Relaxed structures from a DFT study of these cases:
- atomic Cl on the Si-terminated hexagonal MoSi2(10-11) surface; 1.4 Cl atoms/nm²
- subsurface interstitial Cl under the Si-terminated hexagonal MoSi2(10-11) surface; 1.4 Cl atoms/nm²
- inward diffusion of Cl at the Si-terminated hexagonal MoSi2(10-11) surface; 1.4 Cl atoms/nm²
- outward diffusion of Cl at the Si-terminated hexagonal MoSi2(10-11) surface; 1.4 Cl atoms/nm²
- the transition state for diffusion of Cl into the Si-terminated hexagonal MoSi2(10-11) surface; 1.4 Cl atoms/nm²

They can include metastable forms, forms that only their symmetry keeps from distorting, and reference structures, such as a clean host or a free molecule. Many lattices were held, and may come from another functional. Learned potentials proposed many of the starting structures, and made any amorphous part.

A slab (1 Cl, 18 Mo and 40 Si atoms), relaxed in rev-vdW-DF2 with the first 18 atoms held:
59
Lattice="8.0505 0 0 -2.6412 8.8361 0 0 0 23.8" pbc="T T F"
Si 4.406 2.539 5.5
Si 6.859 3.272 5.518
Si 3.085 6.957 5.5
Si 5.538 7.69 5.518
Si 1.932 0.578 6.096
Si 0.611 4.996 6.096
Mo 4.406 0.114 6.648
Si 6.879 0.835 6.639
Mo 3.085 4.532 6.648
Si 5.559 5.253 6.639
Mo 0.622 2.592 7.217
Mo -0.699 7.01 7.217
Si 3.085 2.107 7.795
Mo 5.548 2.862 7.786
Si 1.764 6.525 7.795
Mo 4.228 7.28 7.786
Si 0.632 0.189 8.338
Si -0.689 4.607 8.338
Si 5.505 0.491 8.886
Si 1.755 4.177 8.878
Si 4.185 4.895 8.901
Si 0.432 8.583 8.888
Si 7.338 2.206 9.464
Si 6.009 6.6 9.495
Si 2.872 6.874 10.045
Mo 1.723 1.711 10.056
Si 4.184 2.453 10.071
Mo 0.421 6.132 10.102
Mo 5.998 4.216 10.639
Mo 4.701 8.635 10.559
Mo 4.198 0.058 11.225
Si 0.427 3.706 11.237
Mo 2.889 4.447 11.197
Si -0.923 8.124 11.247
Si 6.076 1.754 11.565
Si 4.612 6.387 11.711
Si 2.738 2.002 12.319
Si 0.286 1.272 12.435
Si -0.94 5.795 12.379
Si 1.53 6.53 12.427
Si 4.781 4.29 12.869
Mo -0.909 3.382 13.432
Si 1.582 4.011 13.509
Mo 5.711 7.74 13.479
Si 3.141 8.306 13.492
Si 0.303 8.591 13.521
Cl 4.983 2.268 13.805
Mo 3.301 5.752 14.101
Mo 1.481 1.619 14.608
Mo 0.125 6.092 14.599
Si 5.824 5.21 15.024
Si 7.299 0.608 15.251
Si 2.962 3.481 15.501
Mo 4.696 0.985 15.625
Si 2.042 7.34 15.626
Si 0.318 3.755 15.778
Si -0.375 8.303 15.793
Si 4.565 7.077 16.032
Si 6.18 3.043 16.209

A slab (1 Cl, 18 Mo and 40 Si atoms), relaxed in rev-vdW-DF2 with the first 18 atoms held:
59
Lattice="8.0505 0 0 -2.6412 8.8361 0 0 0 23.8" pbc="T T F"
Si 4.406 2.539 5.5
Si 6.859 3.272 5.518
Si 3.085 6.957 5.5
Si 5.538 7.69 5.518
Si 1.932 0.578 6.096
Si 0.611 4.996 6.096
Mo 4.406 0.114 6.648
Si 6.879 0.835 6.639
Mo 3.085 4.532 6.648
Si 5.559 5.253 6.639
Mo 0.622 2.592 7.217
Mo -0.699 7.01 7.217
Si 3.085 2.107 7.795
Mo 5.548 2.862 7.786
Si 1.764 6.525 7.795
Mo 4.228 7.28 7.786
Si 0.632 0.189 8.338
Si -0.689 4.607 8.338
Si 5.496 0.48 8.897
Si 1.75 4.173 8.867
Si 4.172 4.9 8.901
Si 0.423 8.603 8.864
Si 7.289 2.18 9.524
Si 5.982 6.589 9.509
Mo 1.721 1.729 10.066
Si 4.222 2.429 10.059
Mo 0.408 6.128 10.07
Si 2.866 6.898 10.061
Mo 5.968 4.204 10.627
Mo 4.696 8.63 10.577
Mo 4.117 0.051 11.144
Si 0.381 3.694 11.202
Mo 2.849 4.449 11.169
Si -0.931 8.115 11.208
Si 4.576 6.273 11.732
Si 5.971 1.654 11.821
Si -0.962 5.764 12.306
Si 0.333 1.32 12.37
Si 2.809 2.091 12.369
Si 1.549 6.594 12.378
Si 4.608 3.822 12.987
Mo -0.968 3.332 13.402
Mo -2.244 7.717 13.394
Si 1.507 4.06 13.456
Si 0.24 8.458 13.483
Mo 3.296 5.757 13.983
Mo 4.618 1.439 14.065
Cl 3.582 8.235 14.34
Mo 1.459 1.692 14.577
Mo 0.122 6.095 14.559
Si 5.758 5.471 14.765
Si 3.235 3.385 15.197
Si 7.16 1.564 15.33
Si 0.242 3.754 15.721
Si -1.274 8.002 15.668
Si 5.744 3.273 15.848
Si 1.012 8.587 15.842
Si 1.932 6.362 16.255
Si 4.023 5.18 16.645

A slab (1 Cl, 18 Mo and 40 Si atoms), relaxed in rev-vdW-DF2 with the first 18 atoms held:
59
Lattice="8.0505 0 0 -2.6412 8.8361 0 0 0 23.8" pbc="T T F"
Si 4.406 2.539 5.5
Si 6.859 3.272 5.518
Si 3.085 6.957 5.5
Si 5.538 7.69 5.518
Si 1.932 0.578 6.096
Si 0.611 4.996 6.096
Mo 4.406 0.114 6.648
Si 6.879 0.835 6.639
Mo 3.085 4.532 6.648
Si 5.559 5.253 6.639
Mo 0.622 2.592 7.217
Mo -0.699 7.01 7.217
Si 3.085 2.107 7.795
Mo 5.548 2.862 7.786
Si 1.764 6.525 7.795
Mo 4.228 7.28 7.786
Si 0.632 0.189 8.338
Si -0.689 4.607 8.338
Si 5.493 0.483 8.901
Si 1.745 4.183 8.864
Si 4.177 4.897 8.894
Si 0.428 8.593 8.87
Si 7.302 2.167 9.509
Si 5.968 6.6 9.52
Mo 1.724 1.705 10.073
Si 4.19 2.477 10.072
Mo 0.396 6.148 10.062
Si 2.901 6.849 10.055
Mo 6.018 4.212 10.575
Mo 4.649 8.623 10.632
Mo 2.801 4.463 11.14
Mo 4.172 0.041 11.172
Si 0.388 3.689 11.195
Si -0.943 8.117 11.202
Si 5.921 1.843 11.738
Si 4.645 6.09 11.809
Si 0.385 1.341 12.355
Si 2.892 2.162 12.384
Si -0.991 5.739 12.351
Si 1.48 6.526 12.352
Si 3.287 8.276 12.991
Mo -0.912 3.289 13.401
Si 1.548 4.027 13.421
Mo -2.303 7.755 13.43
Si 0.187 8.477 13.449
Mo 3.249 5.894 14.043
Mo 4.599 1.357 14.06
Cl 4.892 3.91 14.13
Mo 0.124 6.079 14.522
Mo 1.523 1.727 14.61
Si 7.127 1.032 14.781
Si 1.921 7.806 15.143
Si 5.876 5.895 15.489
Si 2.156 4.294 15.739
Si -1.137 8.076 15.685
Si -0.068 3.5 15.767
Si 4.412 7.68 15.861
Si 3.633 2.528 16.188
Si 3.388 0.347 16.736

A slab (1 Cl, 18 Mo and 40 Si atoms), relaxed in rev-vdW-DF2 with the first 18 atoms held:
59
Lattice="8.0505 0 0 -2.6412 8.8361 0 0 0 23.8" pbc="T T F"
Si 4.406 2.539 5.5
Si 6.859 3.272 5.518
Si 3.085 6.957 5.5
Si 5.538 7.69 5.518
Si 1.932 0.578 6.096
Si 0.611 4.996 6.096
Mo 4.406 0.114 6.648
Si 6.879 0.835 6.639
Mo 3.085 4.532 6.648
Si 5.559 5.253 6.639
Mo 0.622 2.592 7.217
Mo -0.699 7.01 7.217
Si 3.085 2.107 7.795
Mo 5.548 2.862 7.786
Si 1.764 6.525 7.795
Mo 4.228 7.28 7.786
Si 0.632 0.189 8.338
Si -0.689 4.607 8.338
Si 5.501 0.478 8.888
Si 1.75 4.176 8.869
Si 4.185 4.898 8.894
Si 0.427 8.606 8.857
Si 7.337 2.177 9.513
Si 5.983 6.597 9.494
Si 4.206 2.471 10.011
Si 2.892 6.866 10.042
Mo 1.757 1.731 10.066
Mo 0.408 6.125 10.077
Mo 5.992 4.213 10.644
Mo 4.635 8.608 10.574
Mo 4.152 0.045 11.177
Si 0.421 3.791 11.201
Mo 2.879 4.47 11.186
Si -0.908 8.099 11.175
Si 5.875 1.794 11.702
Si 4.663 6.218 11.748
Si 2.97 2.156 12.392
Si -0.956 5.781 12.353
Si 1.504 6.516 12.382
Cl 0.379 1.333 12.495
Si 4.674 3.867 13.016
Si 3.292 8.241 13.008
Mo -0.934 3.293 13.427
Mo -2.293 7.825 13.376
Si 1.534 4.11 13.592
Si 0.237 8.496 13.564
Mo 4.716 1.391 13.993
Mo 3.378 5.826 14.07
Mo 0.122 6.099 14.548
Mo 1.494 1.692 14.564
Si 5.829 5.306 14.799
Si 7.144 0.934 14.854
Si 3.331 3.376 15.205
Si 1.945 7.727 15.224
Si 0.132 3.679 15.8
Si 4.564 7.404 15.778
Si -1.154 8.074 15.76
Si 5.775 2.994 15.883
Si 5.588 0.539 16.667

A slab (1 Cl, 18 Mo and 40 Si atoms), relaxed in rev-vdW-DF2 with the first 18 atoms held:
59
Lattice="8.0505 0 0 -2.6412 8.8361 0 0 0 23.8" pbc="T T F"
Si 4.406 2.539 5.5
Si 6.859 3.272 5.518
Si 3.085 6.957 5.5
Si 5.538 7.69 5.518
Si 1.932 0.578 6.096
Si 0.611 4.996 6.096
Mo 4.406 0.114 6.648
Si 6.879 0.835 6.639
Mo 3.085 4.532 6.648
Si 5.559 5.253 6.639
Mo 0.622 2.592 7.217
Mo -0.699 7.01 7.217
Si 3.085 2.107 7.795
Mo 5.548 2.862 7.786
Si 1.764 6.525 7.795
Mo 4.228 7.28 7.786
Si 0.632 0.189 8.338
Si -0.689 4.607 8.338
Si 5.505 0.451 8.906
Si 1.755 4.175 8.913
Si 4.195 4.878 8.906
Si 0.408 8.624 8.883
Si 7.307 2.137 9.441
Si 5.912 6.641 9.546
Mo 0.235 6.269 9.896
Si 2.925 6.912 10.031
Mo 1.762 1.726 10.138
Si 4.27 2.384 10.061
Mo 6.045 4.223 10.636
Mo 4.705 8.655 10.678
Mo 4.221 0.012 11.248
Si 0.255 3.405 11.26
Mo 3.209 4.302 11.28
Si -0.884 8.094 11.322
Cl 1.313 5.422 11.637
Si 5.987 1.811 11.802
Si 4.636 6.248 11.849
Si 0.431 1.286 12.496
Si 2.87 2.095 12.509
Si -1.1 5.734 12.517
Si 1.708 6.993 13.056
Si 3.514 8.455 13.108
Si 4.695 3.795 13.221
Mo -0.917 3.299 13.499
Mo -2.264 7.732 13.524
Si 0.104 8.55 13.728
Si 1.558 4.015 13.92
Mo 4.68 1.342 14.178
Mo 3.426 5.757 14.309
Mo 1.489 1.638 14.728
Mo 0.153 6.061 14.74
Si 5.846 5.313 14.972
Si 7.145 0.931 15.074
Si 3.376 3.303 15.395
Si 1.964 7.812 15.462
Si 5.859 3.001 15.886
Si 4.556 7.494 15.911
Si -1.149 8.016 15.935
Si 0.139 3.573 15.961

A slab (1 Cl, 18 Mo and 40 Si atoms), relaxed in rev-vdW-DF2 with the first 18 atoms held:
59
Lattice="8.0505 0 0 -2.6412 8.8361 0 0 0 23.8" pbc="T T F"
Si 4.406 2.539 5.5
Si 6.859 3.272 5.518
Si 3.085 6.957 5.5
Si 5.538 7.69 5.518
Si 1.932 0.578 6.096
Si 0.611 4.996 6.096
Mo 4.406 0.114 6.648
Si 6.879 0.835 6.639
Mo 3.085 4.532 6.648
Si 5.559 5.253 6.639
Mo 0.622 2.592 7.217
Mo -0.699 7.01 7.217
Si 3.085 2.107 7.795
Mo 5.548 2.862 7.786
Si 1.764 6.525 7.795
Mo 4.228 7.28 7.786
Si 0.632 0.189 8.338
Si -0.689 4.607 8.338
Si 5.5 0.476 8.894
Si 1.747 4.174 8.869
Si 4.178 4.896 8.893
Si 0.427 8.592 8.873
Si 7.31 2.182 9.5
Si 5.988 6.603 9.503
Si 4.204 2.442 10.044
Si 2.889 6.858 10.047
Mo 1.728 1.716 10.073
Mo 0.407 6.139 10.072
Mo 5.977 4.213 10.608
Mo 4.66 8.625 10.618
Mo 4.18 0.041 11.189
Si 0.4 3.707 11.207
Mo 2.862 4.46 11.179
Si -0.92 8.127 11.224
Si 5.964 1.774 11.737
Si 4.647 6.207 11.762
Si 0.351 1.344 12.341
Si -0.964 5.768 12.321
Si 2.806 2.082 12.386
Si 1.501 6.524 12.375
Si 4.597 3.806 12.972
Si 3.292 8.244 13.017
Mo -0.99 3.324 13.372
Mo -2.284 7.752 13.422
Si 1.493 4.044 13.514
Si 0.155 8.48 13.553
Mo 3.303 5.792 14.043
Mo 4.635 1.372 14.053
Mo 0.122 6.029 14.54
Mo 1.443 1.711 14.568
Si 5.735 5.214 14.744
Si 7.09 0.919 14.766
Si 3.302 3.382 15.142
Si 1.907 7.766 15.16
Si 0.126 3.639 15.734
Si 4.398 7.463 15.742
Si 5.838 3.002 15.779
Si -1.35 7.376 15.915
Cl 1.75 0.5 16.852

A slab (1 Cl, 18 Mo and 40 Si atoms), relaxed in rev-vdW-DF2 with the first 18 atoms held:
59
Lattice="8.0505 0 0 -2.6412 8.8361 0 0 0 23.8" pbc="T T F"
Si 4.406 2.539 5.5
Si 6.859 3.272 5.518
Si 3.085 6.957 5.5
Si 5.538 7.69 5.518
Si 1.932 0.578 6.096
Si 0.611 4.996 6.096
Mo 4.406 0.114 6.648
Si 6.879 0.835 6.639
Mo 3.085 4.532 6.648
Si 5.559 5.253 6.639
Mo 0.622 2.592 7.217
Mo -0.699 7.01 7.217
Si 3.085 2.107 7.795
Mo 5.548 2.862 7.786
Si 1.764 6.525 7.795
Mo 4.228 7.28 7.786
Si 0.632 0.189 8.338
Si -0.689 4.607 8.338
Si 5.482 0.502 8.908
Si 1.741 4.165 8.869
Si 4.171 4.877 8.895
Si 0.423 8.604 8.869
Si 7.28 2.183 9.53
Si 5.97 6.597 9.507
Mo 1.678 1.706 10.025
Mo 0.385 6.134 10.07
Si 2.87 6.87 10.051
Si 4.126 2.421 10.201
Mo 5.972 4.196 10.614
Mo 4.645 8.627 10.62
Mo 2.853 4.494 11.141
Mo 4.186 0.015 11.173
Si 0.441 3.683 11.238
Si -0.937 8.168 11.195
Si 4.64 6.173 11.701
Si 5.98 1.765 11.783
Si 0.507 1.395 12.33
Si -0.967 5.749 12.307
Si 1.427 6.524 12.369
Si 4.379 3.583 12.988
Si 3.246 8.247 12.987
Mo -0.985 3.34 13.366
Mo 5.698 7.704 13.384
Si 0.109 8.616 13.417
Si 1.673 3.804 13.485
Mo 3.198 5.825 13.935
Mo 4.701 1.381 14.231
Si 5.62 5.288 14.445
Mo 0.066 6.065 14.61
Mo 1.302 1.582 14.69
Si 7.056 0.819 14.766
Si 1.902 7.738 15.141
Si 5.84 3.152 15.645
Si 0.123 3.61 15.68
Si 4.411 7.286 15.73
Si -1.253 8 15.694
Si 2.198 4.744 15.919
Cl 3.207 1.894 16.21
Si -1.594 5.415 16.754

A slab (1 Cl, 18 Mo and 40 Si atoms), relaxed in rev-vdW-DF2 with the first 18 atoms held:
59
Lattice="8.0505 0 0 -2.6412 8.8361 0 0 0 23.8" pbc="T T F"
Si 4.406 2.539 5.5
Si 6.859 3.272 5.518
Si 3.085 6.957 5.5
Si 5.538 7.69 5.518
Si 1.932 0.578 6.096
Si 0.611 4.996 6.096
Mo 4.406 0.114 6.648
Si 6.879 0.835 6.639
Mo 3.085 4.532 6.648
Si 5.559 5.253 6.639
Mo 0.622 2.592 7.217
Mo -0.699 7.01 7.217
Si 3.085 2.107 7.795
Mo 5.548 2.862 7.786
Si 1.764 6.525 7.795
Mo 4.228 7.28 7.786
Si 0.632 0.189 8.338
Si -0.689 4.607 8.338
Si 5.512 0.464 8.885
Si 1.744 4.188 8.858
Si 4.177 4.898 8.899
Si 0.432 8.587 8.863
Si 7.306 2.177 9.518
Si 5.986 6.607 9.515
Si 4.241 2.423 9.991
Si 2.877 6.866 10.049
Mo 1.738 1.741 10.06
Mo 0.395 6.126 10.076
Mo 5.96 4.209 10.635
Mo 4.671 8.621 10.618
Mo 4.218 0 11.145
Si 0.356 3.753 11.201
Mo 2.839 4.451 11.167
Si -0.905 8.127 11.227
Si 4.647 6.203 11.747
Si 5.866 1.823 11.811
Cl 2.617 2.217 12.268
Si 0.131 1.286 12.4
Si -0.945 5.784 12.375
Si 1.512 6.531 12.374
Si 4.722 3.874 13.039
Si 3.319 8.262 13.028
Mo -0.909 3.354 13.402
Mo -2.273 7.738 13.41
Si 0.258 8.494 13.534
Si 1.429 4.198 13.668
Mo 3.312 5.796 13.993
Mo 4.791 1.406 14.162
Mo 1.496 1.689 14.462
Mo 0.143 6.146 14.627
Si 7.181 0.856 14.896
Si 5.748 5.355 14.859
Si 3.329 3.389 15.098
Si 2.041 7.77 15.225
Si -1.029 8.33 15.709
Si 5.902 3.081 15.754
Si 0.198 3.587 15.798
Si 4.546 7.358 15.789
Si -1.49 6.355 17.002

A slab (1 Cl, 18 Mo and 40 Si atoms), relaxed in rev-vdW-DF2 with the first 18 atoms held:
59
Lattice="8.0505 0 0 -2.6412 8.8361 0 0 0 23.8" pbc="T T F"
Si 4.406 2.539 5.5
Si 6.859 3.272 5.518
Si 3.085 6.957 5.5
Si 5.538 7.69 5.518
Si 1.932 0.578 6.096
Si 0.611 4.996 6.096
Mo 4.406 0.114 6.648
Si 6.879 0.835 6.639
Mo 3.085 4.532 6.648
Si 5.559 5.253 6.639
Mo 0.622 2.592 7.217
Mo -0.699 7.01 7.217
Si 3.085 2.107 7.795
Mo 5.548 2.862 7.786
Si 1.764 6.525 7.795
Mo 4.228 7.28 7.786
Si 0.632 0.189 8.338
Si -0.689 4.607 8.338
Si 5.484 0.501 8.909
Si 1.738 4.164 8.862
Si 4.174 4.872 8.891
Si 0.423 8.605 8.866
Si 7.274 2.186 9.541
Si 5.965 6.597 9.512
Mo 1.673 1.705 10.031
Si 2.872 6.864 10.046
Mo 0.382 6.132 10.06
Si 4.131 2.414 10.2
Mo 5.965 4.194 10.639
Mo 4.648 8.628 10.63
Mo 2.858 4.488 11.118
Mo 4.187 0.014 11.162
Si 0.437 3.68 11.248
Si -0.941 8.171 11.193
Si 4.631 6.18 11.712
Si 5.988 1.759 11.823
Si -0.989 5.76 12.288
Si 1.416 6.513 12.346
Si 0.485 1.401 12.354
Si 4.439 3.641 12.98
Si 3.248 8.201 12.956
Mo -0.983 3.376 13.414
Si 1.681 3.806 13.431
Mo 5.721 7.698 13.414
Si 0.119 8.678 13.375
Mo 3.169 5.817 13.907
Mo 4.727 1.362 14.164
Mo 0.061 6.091 14.532
Si 5.634 5.287 14.585
Mo 1.295 1.594 14.701
Si 7.064 0.548 14.857
Si 1.827 7.831 15.121
Si 0.432 3.789 15.609
Si -1.038 8.101 15.689
Si 6.416 2.628 15.835
Si 4.345 7.091 15.811
Cl 3.316 2.212 16.033
Si 2.17 5.581 16.273
Si -1.651 6.047 16.85

A slab (1 Cl, 18 Mo and 40 Si atoms), relaxed in rev-vdW-DF2 with the first 18 atoms held:
59
Lattice="8.0505 0 0 -2.6412 8.8361 0 0 0 23.8" pbc="T T F"
Si 4.406 2.539 5.5
Si 6.859 3.272 5.518
Si 3.085 6.957 5.5
Si 5.538 7.69 5.518
Si 1.932 0.578 6.096
Si 0.611 4.996 6.096
Mo 4.406 0.114 6.648
Si 6.879 0.835 6.639
Mo 3.085 4.532 6.648
Si 5.559 5.253 6.639
Mo 0.622 2.592 7.217
Mo -0.699 7.01 7.217
Si 3.085 2.107 7.795
Mo 5.548 2.862 7.786
Si 1.764 6.525 7.795
Mo 4.228 7.28 7.786
Si 0.632 0.189 8.338
Si -0.689 4.607 8.338
Si 5.49 0.467 8.903
Si 1.75 4.173 8.859
Si 4.186 4.903 8.892
Si 0.41 8.591 8.877
Si 7.295 2.179 9.501
Si 6.007 6.637 9.529
Si 4.19 2.447 10.044
Si 2.872 6.849 10.047
Mo 1.714 1.721 10.065
Mo 0.409 6.128 10.075
Mo 5.977 4.209 10.624
Mo 4.672 8.617 10.627
Mo 4.19 0.055 11.139
Si 0.397 3.705 11.192
Mo 2.851 4.437 11.153
Si -0.871 8.163 11.374
Si 4.611 6.191 11.713
Si 5.961 1.776 11.77
Si 0.341 1.34 12.324
Si -0.971 5.798 12.288
Si 2.816 1.879 12.422
Si 1.37 6.657 12.449
Si 4.534 3.72 12.922
Si 3.24 8.263 12.981
Mo -0.995 3.385 13.399
Mo 5.636 7.716 13.429
Si 1.457 4.022 13.452
Mo 3.205 5.733 13.947
Mo 4.707 1.454 14.154
Mo 1.407 1.653 14.519
Si 5.61 5.319 14.466
Mo 0.025 5.984 14.642
Si 7.074 0.784 14.841
Si 1.919 7.711 15.025
Si 3.189 3.383 15.121
Cl -0.903 8.223 15.355
Si 5.841 3.101 15.742
Si 0.195 3.427 15.743
Si 4.343 7.163 15.77
Si 6.155 5.477 16.748
Si 0.537 5.376 17.087

A slab (1 Cl, 18 Mo and 40 Si atoms), relaxed in rev-vdW-DF2 with the first 18 atoms held:
59
Lattice="8.0505 0 0 -2.6412 8.8361 0 0 0 23.8" pbc="T T F"
Si 4.406 2.539 5.5
Si 6.859 3.272 5.518
Si 3.085 6.957 5.5
Si 5.538 7.69 5.518
Si 1.932 0.578 6.096
Si 0.611 4.996 6.096
Mo 4.406 0.114 6.648
Si 6.879 0.835 6.639
Mo 3.085 4.532 6.648
Si 5.559 5.253 6.639
Mo 0.622 2.592 7.217
Mo -0.699 7.01 7.217
Si 3.085 2.107 7.795
Mo 5.548 2.862 7.786
Si 1.764 6.525 7.795
Mo 4.228 7.28 7.786
Si 0.632 0.189 8.338
Si -0.689 4.607 8.338
Si 5.487 0.463 8.899
Si 1.746 4.174 8.865
Si 4.186 4.902 8.893
Si 0.406 8.59 8.869
Si 7.293 2.175 9.496
Si 6.002 6.635 9.538
Si 4.19 2.45 10.042
Si 2.875 6.852 10.037
Mo 1.712 1.729 10.069
Mo 0.396 6.12 10.071
Mo 5.971 4.213 10.649
Mo 4.676 8.616 10.635
Mo 4.181 0.048 11.102
Si 0.367 3.696 11.203
Mo 2.837 4.459 11.163
Si -0.872 8.145 11.386
Si 5.977 1.782 11.735
Si 4.629 6.195 11.741
Si 0.345 1.334 12.34
Si -0.959 5.785 12.337
Si 2.782 1.875 12.408
Si 1.392 6.621 12.394
Si 4.529 3.743 12.929
Si 3.277 8.236 12.925
Si 1.487 4.02 13.396
Mo 7.021 3.302 13.485
Mo 5.667 7.714 13.496
Mo 4.68 1.396 13.961
Mo 3.206 5.772 13.986
Mo 1.409 1.683 14.541
Si 5.603 5.331 14.54
Mo 0.092 5.996 14.551
Si 7.083 0.894 14.734
Si 1.736 7.837 14.815
Si 3.219 3.372 15.173
Cl -0.936 8.165 15.535
Si 0.536 3.726 15.647
Si 4.208 7.306 15.692
Si 5.439 2.783 15.904
Si 5.409 0.438 16.564
Si 6.612 4.701 16.609

A slab (1 Cl, 18 Mo and 40 Si atoms), relaxed in rev-vdW-DF2 with the first 18 atoms held:
59
Lattice="8.0505 0 0 -2.6412 8.8361 0 0 0 23.8" pbc="T T F"
Si 4.406 2.539 5.5
Si 6.859 3.272 5.518
Si 3.085 6.957 5.5
Si 5.538 7.69 5.518
Si 1.932 0.578 6.096
Si 0.611 4.996 6.096
Mo 4.406 0.114 6.648
Si 6.879 0.835 6.639
Mo 3.085 4.532 6.648
Si 5.559 5.253 6.639
Mo 0.622 2.592 7.217
Mo -0.699 7.01 7.217
Si 3.085 2.107 7.795
Mo 5.548 2.862 7.786
Si 1.764 6.525 7.795
Mo 4.228 7.28 7.786
Si 0.632 0.189 8.338
Si -0.689 4.607 8.338
Si 5.487 0.469 8.899
Si 1.748 4.176 8.858
Si 4.186 4.907 8.892
Si 0.408 8.591 8.88
Si 7.294 2.175 9.507
Si 6.006 6.64 9.536
Si 4.197 2.445 10.037
Si 2.871 6.857 10.048
Mo 1.71 1.72 10.062
Mo 0.408 6.126 10.076
Mo 5.975 4.208 10.62
Mo 4.652 8.62 10.633
Mo 4.184 0.051 11.134
Mo 2.845 4.438 11.149
Si 0.384 3.697 11.195
Si -0.873 8.147 11.4
Si 4.626 6.208 11.704
Si 5.966 1.771 11.776
Si -0.983 5.804 12.329
Si 0.336 1.287 12.371
Si 2.785 1.941 12.364
Si 1.402 6.611 12.425
Si 4.534 3.743 12.931
Si 3.189 8.246 13.073
Mo -0.996 3.393 13.406
Mo 5.621 7.666 13.423
Si 1.498 3.976 13.45
Mo 3.253 5.756 13.914
Mo 4.617 1.448 14.04
Mo 1.446 1.652 14.539
Si 5.655 5.236 14.594
Mo 0.108 5.961 14.596
Si 7.063 0.747 14.899
Cl 0.461 8.687 15.212
Si 3.178 3.434 15.295
Si 5.732 2.984 15.685
Si 0.113 3.398 15.747
Si 4.195 7.31 15.87
Si 2.256 5.667 16.146
Si -1.579 6.513 16.373
Si 0.243 5.198 17.367

A slab (1 Cl, 18 Mo and 40 Si atoms), relaxed in rev-vdW-DF2 with the first 18 atoms held:
59
Lattice="8.0505 0 0 -2.6412 8.8361 0 0 0 23.8" pbc="T T F"
Si 4.406 2.539 5.5
Si 6.859 3.272 5.518
Si 3.085 6.957 5.5
Si 5.538 7.69 5.518
Si 1.932 0.578 6.096
Si 0.611 4.996 6.096
Mo 4.406 0.114 6.648
Si 6.879 0.835 6.639
Mo 3.085 4.532 6.648
Si 5.559 5.253 6.639
Mo 0.622 2.592 7.217
Mo -0.699 7.01 7.217
Si 3.085 2.107 7.795
Mo 5.548 2.862 7.786
Si 1.764 6.525 7.795
Mo 4.228 7.28 7.786
Si 0.632 0.189 8.338
Si -0.689 4.607 8.338
Si 5.507 0.476 8.882
Si 1.754 4.187 8.871
Si 4.181 4.908 8.901
Si 0.43 8.582 8.887
Si 7.365 2.192 9.43
Si 6.018 6.615 9.508
Mo 1.746 1.718 10.05
Si 4.179 2.461 10.014
Mo 0.41 6.14 10.115
Si 2.878 6.88 10.061
Mo 5.983 4.205 10.645
Mo 4.718 8.622 10.574
Mo 4.246 0.033 11.195
Si 0.365 3.747 11.226
Mo 2.843 4.497 11.193
Si -0.887 8.147 11.291
Si 6.162 1.812 11.524
Si 4.624 6.272 11.704
Si 2.16 2.335 12.363
Si -0.979 5.765 12.399
Si 0.139 1.121 12.546
Si 1.496 6.495 12.463
Cl 4.16 1.704 12.899
Si 4.747 4.103 12.955
Si 3.169 8.207 13.352
Mo 7.047 3.238 13.496
Mo 5.668 7.669 13.469
Si 1.426 4.063 13.795
Si 0.1 8.387 13.824
Mo 3.287 5.698 14.16
Mo 0.053 6.004 14.648
Mo 1.416 1.581 14.662
Si 7.158 0.893 14.939
Mo 4.728 1.163 15.048
Si 5.757 5.205 15.005
Si 3.269 3.307 15.334
Si 1.864 7.51 15.486
Si 4.439 7.237 15.84
Si 0.178 3.6 15.905
Si -1.292 7.983 15.919
Si 5.922 3.111 16.057

A slab (1 Cl, 18 Mo and 40 Si atoms), relaxed in rev-vdW-DF2 with the first 18 atoms held:
59
Lattice="8.0505 0 0 -2.6412 8.8361 0 0 0 23.8" pbc="T T F"
Si 4.406 2.539 5.5
Si 6.859 3.272 5.518
Si 3.085 6.957 5.5
Si 5.538 7.69 5.518
Si 1.932 0.578 6.096
Si 0.611 4.996 6.096
Mo 4.406 0.114 6.648
Si 6.879 0.835 6.639
Mo 3.085 4.532 6.648
Si 5.559 5.253 6.639
Mo 0.622 2.592 7.217
Mo -0.699 7.01 7.217
Si 3.085 2.107 7.795
Mo 5.548 2.862 7.786
Si 1.764 6.525 7.795
Mo 4.228 7.28 7.786
Si 0.632 0.189 8.338
Si -0.689 4.607 8.338
Si 0.421 8.587 8.849
Si 5.518 0.468 8.866
Si 1.746 4.175 8.875
Si 4.186 4.897 8.899
Si 7.312 2.191 9.491
Si 6.001 6.622 9.531
Si 2.911 6.851 10.044
Mo 1.715 1.738 10.076
Si 4.183 2.434 10.062
Mo 0.407 6.108 10.09
Mo 4.698 8.63 10.603
Mo 5.95 4.238 10.652
Mo 1.624 8.82 11.05
Si 0.323 3.746 11.233
Mo 2.847 4.476 11.205
Si -0.909 8.143 11.283
Si 6.036 1.802 11.624
Si 4.635 6.257 11.813
Si 2.314 2.426 12.416
Si -0.999 5.842 12.387
Si 1.444 6.563 12.425
Si 0.257 1.239 12.463
Cl 3.591 0.867 13.041
Si 4.581 3.885 13.036
Si 3.249 8.244 13.191
Mo 6.938 3.271 13.47
Mo -2.32 7.814 13.538
Si 1.384 4.203 13.7
Mo 3.283 5.811 14.073
Mo 0.076 6.085 14.586
Mo 1.333 1.879 14.731
Si 7.046 0.989 14.752
Si 5.781 5.207 14.895
Mo 4.658 1.259 15.039
Si 3.225 3.465 15.236
Si -0.228 8.45 15.18
Si 2 7.59 15.401
Si 0.104 3.808 15.848
Si 4.522 7.01 15.854
Si 5.888 3.135 16.074
Si -2.193 8.818 16.446
